crystal; space group; experiment; theory; result
K5Br4F; I4/mmm; -; r2SCAN+rVV10 shifted to the HSE06 gap; "static refractive index n(0) 1.58; high-frequency dielectric constant 2.49; n at 589 nm 1.60; birefringence Δn at long wavelengths 0.002; birefringence value (Δn) at λ = 589 nm 0.002; Abbe number 41"
C18H18ClNO; P-1; -; r2SCAN+rVV10 shifted to the HSE06 gap; "static refractive index n(0) 1.79; high-frequency dielectric constant 3.21; n at 589 nm 1.85; birefringence Δn at long wavelengths 0.255; birefringence value (Δn) at λ = 589 nm 0.318; Abbe number 18"
NaGeBr3; R3c; -; r2SCAN+rVV10 shifted to the HSE06 gap; "static refractive index n(0) 2.10; high-frequency dielectric constant 4.42; n at 589 nm 2.24; birefringence Δn at long wavelengths 0.021; birefringence value (Δn) at λ = 589 nm 0.019; Abbe number 9.2"
Pb2Cl3F; C2/m; -; r2SCAN+rVV10 shifted to the HSE06 gap; "static refractive index n(0) 1.99; high-frequency dielectric constant 3.96; n at 589 nm 2.05; birefringence Δn at long wavelengths 0.022; birefringence value (Δn) at λ = 589 nm 0.022; Abbe number 24"
CaCuP2O7; P-1; -; r2SCAN shifted to the HSE06 gap; "static refractive index n(0) 1.67; high-frequency dielectric constant 2.80; n at 589 nm 1.69; birefringence Δn at long wavelengths 0.106; birefringence value (Δn) at λ = 589 nm 0.123; Abbe number 44"
K2Zn5P4; Cmcm; -; r2SCAN shifted to the HSE06 gap; "static refractive index n(0) 3.04; high-frequency dielectric constant 9.27; n at 589 nm 3.51; birefringence Δn at long wavelengths 0.110; birefringence value (Δn) at λ = 589 nm 0.154; direct-transition absorption onset at α = 1 × 10⁴ cm⁻¹ 2.32 eV"
LaY3Sc4O12; Pm; -; r2SCAN shifted to the HSE06 gap; "static refractive index n(0) 2.00; high-frequency dielectric constant 4.01; n at 589 nm 2.04; birefringence Δn at long wavelengths 0.046; birefringence value (Δn) at λ = 589 nm 0.049; Abbe number 44"
K2SmYO4; P2/m; -; r2SCAN shifted to the HSE06 gap; "static refractive index n(0) 1.81; high-frequency dielectric constant 3.28; n at 589 nm 1.84; birefringence Δn at long wavelengths 0.077; birefringence value (Δn) at λ = 589 nm 0.083; Abbe number 40"
Li4InSbO6; C2; -; r2SCAN shifted to the HSE06 gap; "static refractive index n(0) 1.81; high-frequency dielectric constant 3.29; n at 589 nm 1.84; birefringence Δn at long wavelengths 0.030; birefringence value (Δn) at λ = 589 nm 0.031; Abbe number 45"
Na2GaAlS4; I-4; -; r2SCAN shifted to the HSE06 gap; "static refractive index n(0) 2.04; high-frequency dielectric constant 4.17; n at 589 nm 2.11; birefringence Δn at long wavelengths 0.038; birefringence value (Δn) at λ = 589 nm 0.037; Abbe number 21"
Cd2Si2AsP3; C2; -; r2SCAN shifted to the HSE06 gap; "static refractive index n(0) 3.08; high-frequency dielectric constant 9.51; n at 589 nm 3.49; birefringence Δn at long wavelengths 0.044; birefringence value (Δn) at λ = 589 nm 0.029; direct-transition absorption onset at α = 1 × 10⁴ cm⁻¹ 2.55 eV"
NaAgSe; Pnma; -; r2SCAN shifted to the HSE06 gap; "static refractive index n(0) 2.70; high-frequency dielectric constant 7.28; n at 589 nm 2.76; birefringence Δn at long wavelengths 0.064; birefringence value (Δn) at λ = 589 nm 0.329; direct-transition absorption onset at α = 1 × 10⁴ cm⁻¹ 0.90 eV"
Ra2GdAmO6; Fm-3m; -; r2SCAN shifted to the HSE06 gap; "static refractive index n(0) 2.11; high-frequency dielectric constant 4.47; n at 589 nm 2.18; Abbe number 20; direct-transition absorption onset at α = 1 × 10⁴ cm⁻¹ 3.35 eV; computed offset of the absorption onset above the band gap 0.09 eV"
Na2ThUN4; P2/m; -; r2SCAN shifted to the HSE06 gap; "static refractive index n(0) 2.50; high-frequency dielectric constant 6.25; n at 589 nm 2.69; birefringence Δn at long wavelengths 0.497; birefringence value (Δn) at λ = 589 nm 0.594; direct-transition absorption onset at α = 1 × 10⁴ cm⁻¹ 2.69 eV"
orthorhombic perovskite CaZrO3; -; refractive index = 2.05 (orthorhombic perovskite, at 589 nm, least principal value); r2SCAN shifted to the HSE06 gap; "static refractive index n(0) 1.99; high-frequency dielectric constant 3.95; n at 589 nm 2.02; birefringence Δn at long wavelengths 0.017; birefringence value (Δn) at λ = 589 nm 0.018; Abbe number 38"
K3SiSe3; C2/m; -; r2SCAN+rVV10 shifted to the HSE06 gap; "static refractive index n(0) 2.04; high-frequency dielectric constant 4.15; n at 589 nm 2.13; birefringence Δn at long wavelengths 0.081; birefringence value (Δn) at λ = 589 nm 0.090; Abbe number 15"